## gas-phase reaction Cr(CO)5(SMe2) → Cr(CO)4(SMe2) + CO
r2SCAN-D4//PBE0-D3(BJ) results
remark: this method missed its lab check
BDE at 298 K: 168.1 kJ/mol

## the gas-phase reaction CoCp2 → CoCp + Cp
ωB97M(2)//PBE0-D3(BJ) results
remark: not checked against measurements; far from the other functionals; a ground state's spin is unsure
BDE at 298 K: 456.6 kJ/mol

## gas-phase reaction NbCl5(OMe2) → NbCl5 + Me2O
PBE0-D3(BJ) results
remark: not checked against measurements
BDE at 298 K: 66.0 kJ/mol
entropy change of the reaction at 298 K and 1 bar: 155 J/(mol K)

## gas-phase reaction SeF2 → SeF + F
ωB97M-V//PBE0-D3(BJ) results
BDE at 298 K: 347.5 kJ/mol
ΔGr at 298 K and 1 bar: 311 kJ/mol
ΔGr at 500 K and 1 bar: 286 kJ/mol
ΔGr at 700 K and 1 bar: 261 kJ/mol